DFT results

gaseous Cu(acac)(thf)⁺, doublet, cation of: (acetylacetonato)(tetrahydrofuran)copper / ωB97X-D3(BJ) / net Hirshfeld charge on the Cu atom 0.72 e / Hirshfeld fragment charge q(acac) -0.04 e / Hirshfeld charge on the oxolane ligand 0.32 e / Hirshfeld ρs(Cu) 0.65 / Hirshfeld spin population on the 2,4-pentanedionato ligand 0.31 / Hirshfeld spin population on the tetrahydrofuran ligand 0.04